{"formula": "gas-phase reaction Ag(OtBu) → Ag(OH) + Me2C=CH2", "xc": "transition-state theory on r²SCAN-D4//ωB97M-V", "remark": "not checked against measurements; the program warned about an electronic state", "log10 k_uni (s⁻¹) in the high-pressure limit at 200 °C": -7.0, "log10 k_uni (s⁻¹) in the high-pressure limit at 300 °C": -3.4, "log10 k_uni (s⁻¹) in the high-pressure limit at 400 °C": -0.8}